Simulation summary

formula  space group  method  result
V4SiC2P  P-6m2  r²SCAN  ρ_ph(300 K) in the ab plane 35.14 μΩ cm; phonon-induced electrical resistivity in the c direction at room temperature 25.09 μΩ cm; electron-phonon coupling strength λ 0.514; electron MFP at room temperature 4.044 nm
BaIr2Pd  R3m  GGA-PBEsol  ΔE_f -0.1 eV atom⁻¹
PtAu3  C2/m  EAM (force field)  V/N 17 Å^3/atom
TaNbC2  P-6  GGA-PBEsol  C33 523.6 GPa; C44 131.8 GPa; VRH Poisson's ratio 0.352; isotropic aggregate V_P 6.027 km/s; polycrystalline transverse sound velocity 2.880 km/s; Debye temperature from elastic constants 422.0 K